Simulation summary

Crystal; Symmetry; Case; Theory; Result
sinoite (disilicon dinitride oxide); -; substitutional manganese on the silicon site (MnSi), q = -1, S = 2, approximate C1 symmetry; DD-PBE0 on HSE06 geometries; "total spin population on the Mn atoms 3.71 electrons; total spin population on the N atoms 0.13 electrons; total spin population on the O atoms 0.09 electrons; total spin population on the Si atoms 0.07 electrons"
monoclinic zirconia; #14; substitutional manganese on the zirconium site (MnZr), q = 0, S = 3/2, approximately C1 symmetry; r2SCAN on HSE06 geometries; "total spin population on the Mn atoms 2.93 electrons; total spin population on the O atoms 0.04 electrons; total spin population on the Zr atoms 0.03 electrons"